## Co2PtNiSi2 (space group P-4m2)
PET-OMat-S (machine-learned potential) results
bulk modulus: 186 GPa

## orthorhombic Ce3Pt4Ge2Si2 (space group Immm)
PET-OMat-S (machine-learned potential) results
bulk modulus: 113 GPa

## tetragonal Hf4Ru5Ga (space group P4/mmm)
DFT-PBEsol results
bulk modulus: 214 GPa

## tetragonal Na2MgH4 (space group I4/mmm)
PET-OMat-S (machine-learned potential) results
bulk modulus: 31 GPa

## monoclinic Zn2P2O7 (zinc diphosphate) (space group P21/c)
DFT-PBEsol results
bulk modulus: 118 GPa

## paraelectric LN
SevenNet-l3i5 (machine-learned potential) results
bulk modulus: 142 GPa
observed: LiNbO3 (R3c): bulk modulus = 115.4 GPa (single crystal, 298 K, constant E, Reuss value from measured single-crystal elastic constants)

## cubic MgZrIrIn (space group F-43m)
DFT (r2SCAN) results
bulk modulus: 140 GPa

## Ca2Au3Ga (space group R-3m)
SevenNet-l3i5 (machine-learned potential) results
bulk modulus: 66 GPa

## rhombohedral Bi2Sb2Te3 (space group R-3m)
DFT (LDA) results
bulk modulus: 44 GPa

## CsHgTlCl6 (space group P312)
BLYP results
bulk modulus: 11 GPa

## cubic MoReIrGe (space group F-43m)
PET-OMat-S (machine-learned potential) results
bulk modulus: 242 GPa

## orthorhombic NiFeCo6 (space group Cmmm)
DFT-PBEsol results
bulk modulus: 232 GPa

## Sc3Ag2Hg (space group P4/mmm)
PET-OMat-S (machine-learned potential) results
bulk modulus: 77 GPa

## AgCu (space group R-3m)
MACE-MPA-0 (machine-learned potential) results
bulk modulus: 103 GPa

## cubic LiNbIrAl (space group F-43m)
vdW-DF-C09 results
bulk modulus: 183 GPa

## hexagonal RbBaAs (space group P-62m), same cell size and shape as KBaAs
DFT (r2SCAN) results
bulk modulus: 33 GPa